Computed values

With rVV10, we obtain for Cd3Sn2MgO6 in P4mm (at 1.5 GPa) (remark: doubtful) a density of states within about 0.4 eV of the Fermi level of 0.069 states/eV per atom.
With LDA, we obtain for Sb2BP2As in Cm a density of states within about 0.4 eV of the Fermi level of 0.245 states/eV per atom.
Calculations on MnFe2Pt4Ni5 in Pmmm with PBE yield a density of states within about 0.4 eV of the Fermi level of 0.826 states/eV per atom, a spin polarisation near the Fermi level of -32.77 % and a largest spin moment on one atom of 3.552 μB.
Calculations on spinel CoNi2S4 (external pressure of 12 GPa) with r²SCAN yield a density of states within about 0.4 eV of the Fermi level of 0.404 states/eV per atom.
With PBE, we obtain for CoPt6Si in P4/mmm a density of states within about 0.4 eV of the Fermi level of 1.018 states/eV per atom and a largest spin moment on one atom of 2.104 μB.
Calculations on CaPb in I4/mmm (on the lattice of CaIn) with PBEsol yield a density of states within about 0.4 eV of the Fermi level of 0.498 states/eV per atom.
Calculations on Y3Ni13B2 in P6/mmm ((0001) in-plane biaxial strain of +1.5%) with LDA (VWN) yield a density of states within about 0.4 eV of the Fermi level of 0.809 states/eV per atom and a largest spin moment on one atom of 0.000 μB.
With PBE, we obtain for NiAs-type chromium(II) telluride (ISPIN = 1) a density of states within about 0.4 eV of the Fermi level of 1.035 states/eV per atom.
With RPBE, we obtain for Mn2FeO3 in P-3m1 a density of states within about 0.4 eV of the Fermi level of 0.364 states/eV per atom and a largest spin moment on one atom of 4.426 μB.
With PBEsol, we obtain for RhCo in R-3m a density of states within about 0.4 eV of the Fermi level of 1.411 states/eV per atom and a largest spin moment on one atom of 1.619 μB.
Calculations on elemental antimony in P4/mmm with r²SCAN (remark: doubtful) yield a density of states within about 0.4 eV of the Fermi level of 0.536 states/eV per atom and an energy relative to the Pm-3m structure of -8.52 meV/atom.
Calculations on vanadium(III) nitride in I4/mmm (at the lattice parameters of CrN) with PBE yield a density of states within about 0.4 eV of the Fermi level of 0.862 states/eV per atom, a highest zone-centre vibration of the computed cell of 512.4 cm⁻¹ and a largest spin moment on one atom of 0.246 μB.